{"compound": "diamond cubic Si", "space_group": "Fd-3m", "system": "Zn on Si's site next to interstitial H, in its lowest form at each charge", "method": "DFT-HSE06", "change in charged-state formation energy at E_F = VBM, q = -1, hydrostatic ΔV/V = -1.5% [meV]": 88, "change in charged-state formation energy at E_F = VBM, q = -1, hydrostatic ΔV/V = +1.5% [meV]": -93, "formation energy shift for q = -1 at E_F = E_V under -2% in-plane biaxial strain on (001), energetically preferred orientation [meV]": 14, "E_form(ε = -1%) − E_form(ε = 0), uniaxial σ ∥ [110], q = -1, E_F = E_V, lowest-energy orientation [meV]": -56, "E_form(ε = +1%) − E_form(ε = 0), uniaxial σ ∥ [110], q = -1, E_F = E_V, lowest-energy orientation [meV]": -90}